- H-transfer step from adsorbed BHOH to the Ru(0001) surface, BHOH* → BOH* + H*: harmonic transition-state theory on r²SCAN+rVV10//rev-vdW-DF2 (remark: the same calculation in rev-vdW-DF2 missed its lab check on barriers; a bond is so stretched that an adsorbate may be little more than its pieces) log10 of the forward rate constant in s⁻¹ (200 °C) 13.0, log10 of the forward rate constant in s⁻¹ (300 °C) 13.1, log10 of the forward rate constant in s⁻¹ (400 °C) 13.1
- the reaction CH2CHC(O)CHCC* + O* → CHCHC(O)CHCC* + OH* on Rh(211): harmonic transition-state theory on optB88-vdW//rev-vdW-DF2 (remark: the same calculation in rev-vdW-DF2 missed its lab check on barriers) log10 of the forward rate constant in s⁻¹ (200 °C, per site at unit coverages) 0.4, log10 of the forward rate constant in s⁻¹ (300 °C, per site at unit coverages) 2.5, log10 of the forward rate constant in s⁻¹ (400 °C, per site at unit coverages) 4.1, log10 of the backward rate constant in s⁻¹ (300 °C, per site at unit coverages) 2.3
- reaction W(Cp)* → W(cyclo[CCHCHCHCH])* + H* on W(110): harmonic transition-state theory on r²SCAN+rVV10//rev-vdW-DF2 (remark: the same calculation in rev-vdW-DF2 missed its lab check on barriers) log10 of the forward rate constant in s⁻¹ (200 °C) 6.8, log10 of the forward rate constant in s⁻¹ (300 °C) 7.7, log10 of the forward rate constant in s⁻¹ (400 °C) 8.4, log10 of the backward rate constant in s⁻¹ (300 °C, per site at unit coverages) 2.7
- MoO(NH2)Cl* rearrangement to MoO(HCl)(NH)* over Mo/N-terminated β-Mo2N(001): harmonic transition-state theory on RPBE//rev-vdW-DF2 log10 of the forward rate constant in s⁻¹ (200 °C) -13.2, log10 of the forward rate constant in s⁻¹ (300 °C) -8.4, log10 of the forward rate constant in s⁻¹ (400 °C) -5.0, log10 of the backward rate constant in s⁻¹ (300 °C) 3.1
- reaction Ta((CH3)3CN)(N(CH3)2)3(NH3)* → Ta((CH3)3CN)(N(CH3)2)3* + NH3* on N-terminated ε-TaN(10-11): harmonic transition-state theory on rev-vdW-DF2 (remark: this method missed its lab check on barriers) log10 of the forward rate constant in s⁻¹ (200 °C) 10.4, log10 of the forward rate constant in s⁻¹ (300 °C) 11.0, log10 of the forward rate constant in s⁻¹ (400 °C) 11.4, log10 of the backward rate constant in s⁻¹ (300 °C, per site at unit coverages) -4.0
- reaction Rh(Me-amd)(CO)2* → Rh(Me-amd)(CO)* + CO* on Al/Rh-terminated RhAl(110), Me-amd: N,N'-dimethylacetamidinate: harmonic transition-state theory on r²SCAN+rVV10//rev-vdW-DF2 (remark: the same calculation in rev-vdW-DF2 missed its lab check on barriers) log10 of the forward rate constant in s⁻¹ (200 °C) 8.3, log10 of the forward rate constant in s⁻¹ (300 °C) 9.3, log10 of the forward rate constant in s⁻¹ (400 °C) 9.9, log10 of the backward rate constant in s⁻¹ (300 °C, per site at unit coverages) 2.2, log10 of the reaction probability per collision from the gas (300 °C) 0.0
- the reaction Hf(HN(CH3)2)(NH2)* → Hf(NH2)* + HN(CH3)2* on Hf/N-terminated HfN(100): harmonic transition-state theory on rev-vdW-DF2 (remark: this method missed its lab check on barriers; the program warned about an electronic state; no saddle, as the path falls straight to the products) log10 of the forward rate constant in s⁻¹ (200 °C) 3.8, log10 of the forward rate constant in s⁻¹ (300 °C) 5.1, log10 of the forward rate constant in s⁻¹ (400 °C) 6.1, log10 of the backward rate constant in s⁻¹ (300 °C, per site at unit coverages) 6.9
- H-transfer step from adsorbed NH2NH to the Mo(110) surface, NH2NH* → NH2N* + H*: harmonic transition-state theory on rev-vdW-DF2 (remark: this method missed its lab check on barriers) log10 of the forward rate constant in s⁻¹ (200 °C) 4.3, log10 of the forward rate constant in s⁻¹ (300 °C) 6.0, log10 of the forward rate constant in s⁻¹ (400 °C) 7.1, log10 of the backward rate constant in s⁻¹ (300 °C, per site at unit coverages) -1.2
- the reaction AlH2(N(CH3)2)* → AlH2* + N(CH3)2* on Al/Sc-terminated Al3Sc(111): harmonic transition-state theory on RPBE//rev-vdW-DF2 log10 of the forward rate constant in s⁻¹ (200 °C) 4.6, log10 of the forward rate constant in s⁻¹ (300 °C) 6.1, log10 of the forward rate constant in s⁻¹ (400 °C) 7.2, log10 of the backward rate constant in s⁻¹ (300 °C, per site at unit coverages) 7.9, log10 of the reaction probability per collision from the gas (300 °C) -2.8
- splitting of chemisorbed SiBrCl3 into adsorbed SiCl3 and a bromine adatom on Si-terminated TaSi2(10-12): harmonic transition-state theory on rev-vdW-DF2 (remark: this method missed its lab check on barriers) log10 of the forward rate constant in s⁻¹ (200 °C) 8.4, log10 of the forward rate constant in s⁻¹ (300 °C) 9.2, log10 of the forward rate constant in s⁻¹ (400 °C) 9.6, log10 of the backward rate constant in s⁻¹ (300 °C, per site at unit coverages) -1.5, log10 of the reaction probability per collision from the gas (300 °C) -3.9
- reaction SiOCH(CH2N(CH3)2)(CH3)* → dmap* + Si* on Si-terminated NiSi2(111), dmap: 1-dimethylamino-2-propoxide: harmonic transition-state theory on RPBE//rev-vdW-DF2 (remark: no saddle was found on the path) log10 of the forward rate constant in s⁻¹ (200 °C) 12.5, log10 of the forward rate constant in s⁻¹ (300 °C) 12.7, log10 of the forward rate constant in s⁻¹ (400 °C) 12.9, log10 of the backward rate constant in s⁻¹ (300 °C, per site at unit coverages) 6.2
- *AlH3I + *TaI4 → *TaHI4 + *AlH2I on Al-terminated Al3Ta(110): harmonic transition-state theory on rev-vdW-DF2 (remark: this method missed its lab check on barriers) log10 of the forward rate constant in s⁻¹ (200 °C, per site at unit coverages) 3.7, log10 of the forward rate constant in s⁻¹ (300 °C, per site at unit coverages) 5.4, log10 of the forward rate constant in s⁻¹ (400 °C, per site at unit coverages) 6.5, log10 of the backward rate constant in s⁻¹ (300 °C, per site at unit coverages) 5.5
- splitting of chemisorbed C2H2 into adsorbed CHC and a hydrogen adatom on Si-terminated Mo3Si(110): harmonic transition-state theory on RPBE//rev-vdW-DF2 log10 of the forward rate constant in s⁻¹ (200 °C) 3.5, log10 of the forward rate constant in s⁻¹ (300 °C) 5.2, log10 of the forward rate constant in s⁻¹ (400 °C) 6.3, log10 of the backward rate constant in s⁻¹ (300 °C, per site at unit coverages) 11.1, log10 of the reaction probability per collision from the gas (300 °C) 0.0
- surface reaction SiH2OC(CH3)(CHC(CH3)(O))(ads) → SiHOC(CH3)(CHC(CH3)(O))(ads) + H(ads) on CsCl-type RuSi(110) with Ru/Si termination: harmonic transition-state theory on optB88-vdW//rev-vdW-DF2 (remark: the same calculation in rev-vdW-DF2 missed its lab check on barriers) log10 of the forward rate constant in s⁻¹ (200 °C) 9.0, log10 of the forward rate constant in s⁻¹ (300 °C) 9.8, log10 of the forward rate constant in s⁻¹ (400 °C) 10.4, log10 of the backward rate constant in s⁻¹ (300 °C, per site at unit coverages) 10.6
- reaction iPr-amd* → CH3CH(CH3)NCCH3* + CH3CH(CH3)N* on Si-terminated CoSi2(111), iPr-amd: N,N'-diisopropylacetamidinate: harmonic transition-state theory on rev-vdW-DF2 (remark: this method missed its lab check on barriers) log10 of the forward rate constant in s⁻¹ (200 °C) 4.2, log10 of the forward rate constant in s⁻¹ (300 °C) 5.8, log10 of the forward rate constant in s⁻¹ (400 °C) 6.9, log10 of the backward rate constant in s⁻¹ (300 °C, per site at unit coverages) 3.4
- reaction TiCp(NH)Cl3* → TiCpCl3* + NH* on N/Ti-terminated TiN(100): harmonic transition-state theory on optB88-vdW//rev-vdW-DF2 (remark: the same calculation in rev-vdW-DF2 missed its lab check on barriers) log10 of the forward rate constant in s⁻¹ (200 °C) -9.1, log10 of the forward rate constant in s⁻¹ (300 °C) -5.0, log10 of the forward rate constant in s⁻¹ (400 °C) -2.1, log10 of the backward rate constant in s⁻¹ (300 °C, per site at unit coverages) 7.1